Calculations on an O atom (neighbours Ga at 1.93 Å (which has 4 O), Ga at 1.99 Å (5 O), Zn at 2.11 Å (5 O), In at 2.17 Å (3 O); 3.02 Å from the defect) at an O vacancy holding one H (charge 0; as H on metal; the missing O was bonded to 1 In and 3 Zn; nearest metals In at 1.6 Å, Zn at 2.2 Å, Zn at 2.3 Å, Zn at 3.0 Å and In at 3.2 Å) in glassy InGaZnO4 with HSE06 on r2SCAN geometries (remark: not checked against measurements; a learned potential made the glass; it may ionize in a larger cell; this form is never the stable one in HSE06) yield an isotropic ¹⁷O hyperfine constant a_iso of -45.5 MHz, a smallest-magnitude principal value of the ¹⁷O hyperfine tensor of -36.9 MHz, a principal ¹⁷O hyperfine coupling constant of intermediate magnitude of -37.1 MHz and a largest-magnitude ¹⁷O A-tensor principal component of -62.5 MHz.
Calculations on trifluoroacetylacetone (enol) adsorbed on amorphous HfO2 with 6.7 OH per nm² (intact molecule, surface coverage 0.84 nm^-2) with rev-vdW-DF2//r2SCAN+rVV10 (remark: not checked against measurements; one small patch, and a learned potential made the glass; at best metastable, as a reacted form is lower in r2SCAN+rVV10) yield an adsorption energy, negative when adsorption is favourable of -1.03 eV.
Calculations on the reaction Mo((CH3)3CN)(N(CH3)2)* → Mo((CH3)3CN)* + N(CH3)2* on Mo(111) with harmonic transition-state theory on RPBE//rev-vdW-DF2 yield a log₁₀ of the forward rate constant kf (s⁻¹) at 200 °C of 6.0, a log₁₀ of the forward rate constant kf (s⁻¹) at 300 °C of 7.2, a log₁₀ of the forward rate constant kf (s⁻¹) at 400 °C of 8.1 and a log10(k_rev/s⁻¹) at 300 °C, per site at unit coverages of 11.1.
With transition-state theory on r2SCAN+rVV10, we obtain for the reaction N-H* + HfCp(OMe)3 → N-Hf(C5H5)(OMe)2* + MeOH (HfCp(OMe)3 = (cyclopentadienyl)trimethoxohafnium) at a full inhibitor layer of acetylacetone (enol) (bound by Hacac + NH2* → C5H7O2* + NH3; 3.4 per nm²) on amorphous Si3N4 with surface densities of 4.3 NH2 and 4.3 NH per nm² (A = 1.16 nm², P = 10 Pa) (remark: not checked against measurements; from a constrained structure, not a true saddle; its edge-sharing tetrahedra may be unusually reactive; one patch of a glass that a learned potential made; the slab has a lower form; with estimated vibrations) a log10 of the prefactor of the reaction from the adsorbed state in s⁻¹ at 250 °C of 9.0 and a log10 k_fwd (k_fwd in s⁻¹, adsorbed reactant) at 250 °C of -32.9.
With PBEsol ΔSCF on r2SCAN+rVV10 geometries, we obtain for an N atom (bonded to 2 C and Si, and to Si of the surface) of intact adsorbed SiMe2(NMe2)2 on dried amorphous SiO2, with strained, exposed Si and 1.4 free OH per nm² (coverage 0.69 per nm²) (remark: not checked against measurements; one small patch, and a learned potential made the glass; the surface is metastable, as it has a lower form) a N 1s BE shift referenced to N attached to 2 C and one Si in BDMADMS vapor of 2.32 eV.
With r2SCAN+rVV10, we obtain for the ligand transfer F* + TiCl4 → Cl* + TiFCl3, which hands Cl to a top Al atom (originally bonded to 2 O and 2 F) on fluorinated α-Al2O3(0001), θ(F) = 10.2 nm⁻² (1.37 nm² slab cell) (remark: not checked against measurements; the starting site has a lower form) a reactant adsorption energy before reaction (negative means binding) of -0.86 eV, an energy change of reaction, separated reactants to products after desorption of -0.01 eV, a ΔE_rxn (separated reactants → adsorbed products, before desorption) of -1.02 eV and a desorption energy of the volatile product of 1.01 eV.
Calculations on an O atom (bonded to 2 In and 2 Ga; 3.30 Å from the defect) at interstitial H (charge +1; as a hydroxyl; nearest metals Ga at 2.4 Å, In at 2.6 Å, Ga at 2.9 Å, In at 3.0 Å and In at 3.2 Å) in non-crystalline In-Ga oxide of metal composition In:Ga = 1:1 with LAK on r2SCAN geometries (remark: such values missed their lab check; a learned potential made the glass) yield a C_Q (e²qQ/h) of ¹⁷O of 2.65 MHz.
With r²SCAN, we obtain for V_O + N near the interface of a-HfO2 on a-InGa3Zn2O8 (a-HfO2 side of interface 2, d = 0.1 Å) (remark: one site in one model; a metastable level in HSE06; the glass itself may hold the carrier; includes a wider rearrangement of the stack; the same calculation in HSE06 missed its lab check) a +3/+2 CTL referenced to the VBM of amorphous InGa3Zn2O8 of 1.14 eV and a +2/+1 CTL referenced to the VBM of amorphous InGa3Zn2O8 of 1.03 eV.
With transition-state theory on r2SCAN+rVV10, we obtain for tricarbonyl(trimethylenemethane)ruthenium adsorbed on a full inhibitor layer of acetylacetone (enol) (bound by Hacac → C5H7O2* + ½ H2; 2.5 per nm²) on bare Ru(0001) (1.57 nm² cell, gas at 10 Pa) (remark: not checked against measurements; with estimated vibrations) a log10(equilibrium coverage) of the molecularly adsorbed species at 250 °C, as a fraction of sites and with reactions neglected of -8.6.
With transition-state theory on ωB97M(2)//PBE0-D3(BJ), we obtain for the gas-phase reaction SnH3Ph → SnH2 + C6H6 (remark: not checked against measurements) a log10 of the high-pressure-limit unimolecular rate constant k∞ in s⁻¹ at 200 °C of -11.9, a log10 of the high-pressure-limit unimolecular rate constant k∞ in s⁻¹ at 300 °C of -7.5 and a log10 of the high-pressure-limit unimolecular rate constant k∞ in s⁻¹ at 400 °C of -4.5.
Calculations on the aq. reaction forming ZrF(OH)3 plus Zr(OH)4 from H2O plus Zr(OH)3(OZrF(OH)2) (undissociated species, c = 1 mol/L, pure H2O as implicit solvent only) with PBE0-D3(BJ)/SMD//B3LYP-D4 (remark: checked against only a few measurements) yield a ΔG_rxn at 25 °C of 8.4 kJ/mol.
With ωB97M-V without VV10//ωB97X-D3(BJ), we obtain for gaseous FeCl(CO)4 (name: tetracarbonylchloroiron) a total dipole moment of 3.46 D.
Calculations on gaseous AlMe(iBu) (name: isobutyl(methyl)aluminium) with binary-encounter-Bethe (BEB) theory on Hartree-Fock orbitals with an ωB97M-V threshold (remark: not checked against measurements) yield an electron-impact TICS at 50 eV of 16.8 Å², an electron-impact TICS at 70 eV of 17.4 Å², an electron-impact TICS at 100 eV of 16.6 Å², an electron-impact TICS at 200 eV of 12.8 Å², an electron-impact TICS at 500 eV of 7.34 Å² and an electron-impact TICS at 1000 eV of 4.41 Å².
Calculations on the reaction Si-H* + hexyne → Si-(hexyne·H)* (hexyne = 3-hexyne) on Si(100) (2×1) reconstructed surface with every dimer atom capped by one H (A = 1.18 nm², P = 10 Pa) with transition-state theory on ωB97M-V//r2SCAN+rVV10 (remark: r2SCAN+rVV10 missed its lab check on sticking probabilities; a higher saddle may lie on the way; an unconfirmed saddle) yield a kB T² d ln k/dT for the reaction from the adsorbed state at 250 °C of 1.78 eV, a log10 k_fwd (k_fwd in s⁻¹, adsorbed reactant) at 250 °C of -5.8, a log10 of the reverse rate constant in s⁻¹ at 250 °C of -19.0 and a log10 of the reactive sticking coefficient at 250 °C of -18.8.
With r²SCAN, we obtain for a Ga atom (bonded to 4 O at 1.87 Å) in amorphous In-Ga-Zn-O (In:Ga:Zn = 1:3:2) (melt-quench model no. 7, without defects) (remark: such values missed their lab check; a learned potential made the glass) a C_Q(⁷¹Ga) of 34.8 MHz and an electric-field-gradient (EFG) asymmetry η of 0.03.
Calculations on the reaction Hf(MeCp)2Me(OMe) → Hf(MeCp)2(OMe)* + Me* (Hf(MeCp)2Me(OMe) = methoxo(methyl)bis(methylcyclopentadienyl)hafnium) at a full inhibitor layer of ethanol (bound by EtOH → C2H5O* + ½ H2; 4.7 per nm²) on clean Cu(111) surface (A = 1.48 nm², P = 10 Pa) with transition-state theory on r2SCAN+rVV10 (remark: not checked against measurements; a product has no bond to the surface, and might desorb; no saddle was found; the inhibitors move aside, over an unknown barrier; the product can fall back, so it assumes a further step that takes 1 s; the products lie above the transition state; with estimated vibrations) yield a lg(r_net / s⁻¹) per site, competing pathways excluded, T = 150 °C of -23.2, a lg(r_net / s⁻¹) per site, competing pathways excluded, T = 250 °C of -21.7 and a lg(r_net / s⁻¹) per site, competing pathways excluded, T = 350 °C of -20.7.
With r2SCAN+rVV10 on rescaled rev-vdW-DF2 geometries, we obtain for Mo substituting for one Al atom at a depth of 5.3 Å in Al-terminated Al3Ta(110) (remark: the same calculation in rev-vdW-DF2 missed its lab check on pure metals) a substitution energy of Mo for Al relative to bulk Mo and bulk Al of 1.80 eV.
Calculations on gaseous Ru(allyl)I (name: (allyl)iodoruthenium) with PBE0-D3(BJ)//ωB97X-D3(BJ) (remark: not checked against measurements; probably a little low, as the bonds to iodine come out too short) yield an EA_v of 1.67 eV and a vertical detachment energy of the anion of 1.84 eV.
With a collision-limit estimate on ωB97M-V//PBE0-D3(BJ), we obtain for the gas-phase reaction Cu(iPrCp)2 → Cu(iPrCp) + iPrCp (remark: not checked against measurements; the functionals disagree widely) a log₁₀ of the upper-bound high-pressure-limit rate coefficient in s⁻¹ at 200 °C of -0.7, a log₁₀ of the upper-bound high-pressure-limit rate coefficient in s⁻¹ at 300 °C of 3.1 and a log₁₀ of the upper-bound high-pressure-limit rate coefficient in s⁻¹ at 400 °C of 5.7.
With PBE0-D3(BJ)/SMD//B3LYP-D4, we obtain for Nb-N bond breaking by aqueous HF etchant on surface-oxidized Nb nitride (surface cluster model NbO(OH)2-NHNbO(OH)2) (3 extra explicit H2O, [etchant] = 1 M, incoming ligand coordinates to the metal first) (remark: this method missed its lab check; the metal has fewer neighbors than in many solids, so may react far more easily than its film; the metal may hold too few waters; ωB97M-V's barriers on metals are below measured ones; forms with a further bridge, which can be much lower, were left out) a Gibbs free energy barrier at 25 °C (largest rise from the reactants or any preceding minimum) of 34.3 kJ/mol and a base-10 logarithm of the per-bond Eyring rate in s⁻¹ at 25 °C and an etchant concentration of 1 mol L⁻¹ of 6.8.
Calculations on the gas-phase reaction TiCl3(OEt) → TiHCl3 + MeCHO with ωB97M(2)//PBE0-D3(BJ) (remark: not checked against measurements; the saddle lies below the separated products) yield a ΔH^‡(298 K), single step of 233.6 kJ/mol.
With ωB97M-V//ωB97X-D3(BJ), we obtain for the gas-phase dissociation Zr(iPr)(OMe)3⁻ → Zr(OMe)3 + iPr⁻ (remark: not checked against measurements; the ion is at best metastable) a dissociation energy D_0 of 2.52 eV.
Calculations on CH3O(ads) on F-precovered Ir(111) with an F areal density of 13.6 × 10^14 cm⁻² (slab cell with a surface area of 1.03 nm²) with rev-vdW-DF2 yield a net adsorbate charge (Bader partitioning of the electron density) of -0.05 e, a ΔΦ_ads of -0.76 eV and an upper end of the adsorbate's harmonic vibrational spectrum of 3009 cm^-1.
Calculations on an O atom (in ClMoO2; bonded to Mo, and to La of the surface; one of 2 alike) of the adsorbed product of the step MoO2Cl2 → MoO2Cl* + Cl* on bare hexagonal La2O3(0001) surface (adsorption density 0.83 nm⁻²) with PBEsol ΔSCF on r2SCAN+rVV10 geometries (remark: its lab check passed, but had no case like this; the substrate's O line converged slowly; the product may have lower forms; a little less sure, as it converged slowly) yield an oxygen 1s core-electron binding energy shift (ΔCEBE) from the same level in the substrate of 1.03 eV.